Calculated properties

SiH3I adsorbed on Cu(111) / r²SCAN+rVV10//rev-vdW-DF2 (remark: the same calculation in rev-vdW-DF2 missed its lab check) / adsorption energy E_ads (negative = bound): -1.11 eV / formation energy E_f with respect to gaseous SiH4, HI and H2: -1.80 eV